crystal	symmetry	system	method	average DOS within approximately ±0.4 eV of the Fermi level [states/eV per atom]
PbSnCdCa4	R-3m	2/2 superlattice	r2SCAN	0.227
CoNiIr4Si4	P-3m1	2 + 2 superlattice	AM05	0.363